Calculated properties

- Ba3CaO4 in Pm-3m: DFT-PBEsol arithmetic mean of the Voigt and Reuss shear moduli 42.27 GPa, polycrystalline Young's modulus (Hill) 108.4 GPa, Poisson's ratio νH in the Hill approximation 0.282, longitudinal wave speed cL in a polycrystal 5.002 km/s, vt (polycrystal) 2.755 km/s, Debye temperature from elastic wave velocities 341.2 K
- monoclinic TaNb5As2P4 in Cm, Ta_Nb^0 defect (site 4 of 5), 36-atom simulation cell, with respect to the elemental phases: DFT-HSE06 (remark: doubtful: it includes the strain energy of another functional's geometry) energy of formation 0.20 eV
- CaY2ZrAs4 in P2/m, Se substituting for As (next to 1 Ca, 3 Y and 2 Zr), 1 in 16: HISS density of electronic states g(E) within roughly 0.4 eV on either side of the Fermi level 0.101 states/eV per atom
- Ti2Ta2C3 in P-1: DFT-r2SCAN lattice parameter a 3.117 Å, length of lattice vector b 5.326 Å, unit-cell edge length c 5.413 Å, mass per unit volume 9.727 g/cm³, ⟨dNN⟩ 2.128 Å, mean Ta–neighbor distance (5 nearest neighbors) 2.201 Å
- KHSe3 in P-1: DFT (LDA) (remark: doubtful: it includes the strain energy of another functional's geometry) ΔHf -0.40 eV/atom
- Pb2Sn4CdHgTe8 in Fmmm: DFT-r2SCAN alloy formation enthalpy from the Pmmm parent compounds PbSn2HgTe4 and PbSn2CdTe4 -0.920 meV atom⁻¹
- trigonal CsKCd2P2 in P-3m1: HLE17 calculated lowest direct bandgap 0.794 eV
- tetragonal Yb5Au3 in I4/mcm, Au_Yb^0 defect (4-fold site), 32-atom simulation cell, Yb-rich chemical potentials: MACE-MPA-0 (machine-learned potential) energy of formation 1.56 eV
- monoclinic LaY2Ni4Zn2 in C2/m, (010) surface plane, film thickness 4.1 Å: DFT-HSE06 (remark: doubtful: it includes the strain energy of another functional's geometry) specific surface energy 1.26 J/m2
- Y8ON5 in Cmmm: optB88-vdW calculated band gap 0.00 eV
- In3AsSSe2 in Pmn21, (100) surface, 4.1 Å film: DFT-HSE06 VBM depth below vacuum 6.30 eV
- hexagonal MgNi in P63/mmc, V_Ni^0 defect, 36-atom supercell: DFT (LDA) density of electronic states g(E) within roughly 0.4 eV on either side of the Fermi level 0.719 states/eV per atom
- triclinic PdAg2F5 in P-1, V_Ag^0 defect, 32-atom simulation cell, with respect to the elemental phases: DFT-PBEsol energy of formation 0.09 eV
- TiAuAl in P63/mmc, (11-20) surface, 6.6 Å film: DFT-HSE06 workfunction 4.75 eV
- α-TiCr2, Lu_Ti defect, 1-in-8 replacement: DFT-r2SCAN substitution energy E_sub 1.64 eV
- monoclinic In2Al2P3As in Cm, Sn_As defect, 1-in-4 replacement: DFT (LDA) (remark: doubtful) M_tot per cell 0.487 μB, maximum site-projected spin moment 0.147 μB
- tetragonal ordered MgIn4.5Ga0.5 in P4/mmm, Cd_Mg defect, 1-in-4 replacement: v2-sregTM density of electronic states g(E) within roughly 0.4 eV on either side of the Fermi level 0.424 states/eV per atom
- TiMoSe3Te in P3m1, S substituting for Se (site 2 of 3), 1 in 12: rVV10 substitution energy E_sub -0.45 eV
- rhombohedral CuZn2GaSe4 in R3m: SOGGA11 density of electronic states g(E) within roughly 0.4 eV on either side of the Fermi level 0.200 states/eV per atom
- tetragonal NbRhCo2 in P4/mmm, Nb_Rh^0 defect, 32-atom supercell: SOGGA density of electronic states g(E) within roughly 0.4 eV on either side of the Fermi level 0.978 states/eV per atom
- Cs2GeBr6 in Fm-3m, neutral Br-on-Ge antisite, 36-atom cell, from the pure elements: r²SCAN+rVV10 energy of formation 4.21 eV
- hexagonal AgLaCdF6 in P-6: DFT-HSE06 lattice parameter a 6.198 Å, unit-cell edge length c 3.757 Å, mass per unit volume 6.286 g/cm³, ⟨dNN⟩ 2.379 Å, mean Ag–neighbor distance (3 nearest neighbors) 2.350 Å
- Cu2Sn3, slab cut parallel to the (0001) plane, t ≈ 13 Å, outermost Sn atoms replaced with In: DFT-PBEsol workfunction 4.02 eV
- orthorhombic RuPd5GeSi2 in Amm2: DFT-PBEsol lowest optical-branch frequency at the BZ center (negative for an imaginary mode) 36.72 cm⁻¹